DFT (PBEsol) gives strontium hafnate (space group Imma, #74) an electron effective mass of 0.58 electron masses.

DFT (r2SCAN) predicts that Cd$_2$HgF$_6$ (space group P-3m1, #164) (+3% biaxial strain in the (0001) plane, other dimensions held) has an electron effective mass of 0.42 electron masses.

optB88-vdW predicts that Sn$_4$Se$_5$S$_3$ (space group P3m1, #156) has an electron effective mass of 0.30 electron masses.

DFT (PBE) gives HfGe5N8 (space group I-4) an electron effective mass of 0.20 electron masses.